Simulation summary

zinc oxide ZnO, Re_Zn defect, charge +2, spin 3/2, about Cs symmetry, nucleus: Zn with 4 O at 1.96 to 2.07 Å, 3.47 Å from the atom with the most spin, mean of 2 alike; DD-PBE0 on HSE06 geometries (remark: the isotropic part lacks core polarization); ⁶⁷Zn Fermi contact parameter a 3.67 MHz; ⁶⁷Zn anisotropic hyperfine constant b (A∥ = a + 2b) 0.26 MHz